DFT results

compound, case, method, remark, energy of the molecule beside the bond before it reacts (relative to the free gas and the empty glass) [eV]
non-crystalline Na2Si2O5, "reaction Na-O + H2 → Na-H + H-O of one molecule with one Na-O bond, at one 2.24 Å bond picked as typical, with the attacked Na bonded to 5 O, and the leaving O to 1 Si and 3 Na at angles of 86°, 116° and 120° to the bond", PBE0-D3(BJ) on r2SCAN+rVV10 geometries, not checked against measurements; a learned potential made the glass; other bonds change too; the search is unsure in glasses with a metal; includes a lasting rearrangement of the glass, 0.79
"silicon oxycarbide (amorphous, 9 at% C, 0 at% H, model formula Si42C10O64)", "reaction Si-C + H2S → Si-SH + H-C of one molecule with one Si-C bond, at one 1.97 Å bond picked for a low product, with the attacked Si bonded to 3 O and 1 C, and the leaving C to 4 Si at angles of 100°, 110° and 111° to the bond", rev-vdW-DF2 on r2SCAN+rVV10 geometries, not checked against measurements; the glass is a bond-switching model, -0.44
non-crystalline GeS2, "reaction Ge-S + H2 → Ge-H + H-S of one molecule with one Ge-S bond, at one 2.14 Å bond picked for a low product, with the attacked Ge bonded to 3 S, and the leaving S to 2 Ge at an angle of 104° to the bond", r2SCAN on r2SCAN+rVV10 geometries, not checked against measurements; a learned potential made the glass, -0.01
non-crystalline Ga2O3, "reaction Ga-O + HF → Ga-F + H-O of one molecule with one Ga-O bond, at one 1.84 Å bond picked as typical, with the attacked Ga bonded to 5 O, and the leaving O to 3 Ga at angles of 99° and 129° to the bond", r2SCAN on r2SCAN+rVV10 geometries, not checked against measurements; a learned potential made the glass; other bonds change too; the search is unsure in glasses with a metal, -0.58
non-crystalline InGaZnO4, "reaction Ga-O + NH3 → Ga-NH2 + H-O of one molecule with one Ga-O bond, at one 1.84 Å bond picked as typical, with the attacked Ga bonded to 4 O, and the leaving O to 2 Ga and 1 Zn at angles of 111° and 113° to the bond", r2SCAN+rVV10, not checked against measurements; a learned potential made the glass; other bonds change too; the search is unsure in glasses with a metal, 1.02
amorphous Hf2Si2O5N2, "reaction Si-N + HBr → Si-Br + H-N of one molecule with one Si-N bond, at one 1.78 Å bond picked for a low product and as typical, with the attacked Si bonded to 3 O and 1 N, and the leaving N to 3 Si at angles of 116° and 120° to the bond", r2SCAN on r2SCAN+rVV10 geometries, not checked against measurements; a learned potential made the glass; other bonds change too; the search is unsure in glasses with a metal, 2.93
amorphous SiOCN with 11 at.% H (Si40O40N18C10H14 model), "reaction Si-O + CH3OH → Si-OCH3 + H-O of one molecule with one Si-O bond, at one 1.63 Å bond picked for a low transition state, with the attacked Si bonded to 4 O, and the leaving O to 2 Si at an angle of 144° to the bond", PBE0-D3(BJ) on r2SCAN+rVV10 geometries, not checked against measurements; the glass is a bond-switching model, -0.80
non-crystalline GeSe, "reaction Ge-Se + H2O → Ge-OH + H-Se of one molecule with one Ge-Se bond, at one 2.37 Å bond picked as typical, with the attacked Ge bonded to 2 Se and 2 Ge, and the leaving Se to 2 Ge at an angle of 107° to the bond", PBE0-D3(BJ) on r2SCAN+rVV10 geometries, not checked against measurements; a learned potential made the glass; other bonds change too, 0.56
non-crystalline HfSiO4, "reaction Si-O + HBr → Si-Br + H-O of one molecule with one Si-O bond, at one 1.6 Å bond picked for a low transition state and for a low product, with the attacked Si bonded to 4 O, and the leaving O to 2 Si at an angle of 130° to the bond", rev-vdW-DF2 on r2SCAN+rVV10 geometries, not checked against measurements; a learned potential made the glass; other bonds change too; the search is unsure in glasses with a metal, 0.41
non-crystalline SnO2, "reaction Sn-O + H2O → Sn-OH + H-O of one molecule with one Sn-O bond, at one 2.05 Å bond picked as typical, with the attacked Sn bonded to 6 O, and the leaving O to 3 Sn at angles of 102° and 130° to the bond", rev-vdW-DF2 on r2SCAN+rVV10 geometries, not checked against measurements; a learned potential made the glass; other bonds change too; the search is unsure in glasses with a metal; includes a lasting rearrangement of the glass, 1.73
non-crystalline SiOₓ of composition x = 1.75 (Si40O70 cell), "reaction Si-Si + H2 → Si-H + H-Si of one molecule with one Si-Si bond, at one 2.37 Å bond picked for a low transition state and for a low product, with the attacked Si bonded to 3 O and 1 Si, and the leaving Si to 3 O and 1 Si at angles of 107°, 110° and 112° to the bond", PBE0-D3(BJ) on r2SCAN+rVV10 geometries, not checked against measurements; the glass is a bond-switching model, -0.14
amorphous SiBCN with 8 at.% H (Si28B24N54C8H10 model), "reaction Si-C + CH3OH → Si-OCH3 + H-C of one molecule with one Si-C bond, at one 1.82 Å bond picked for a low transition state, with the attacked Si bonded to 3 N and 1 C, and the leaving C to 1 B and 2 Si at angles of 106° and 133° to the bond", r2SCAN on r2SCAN+rVV10 geometries, not checked against measurements; the glass is a bond-switching model; other bonds change too; this glass's gap and easiest reactions may be those of defects; counted from a lower form of the glass, -0.33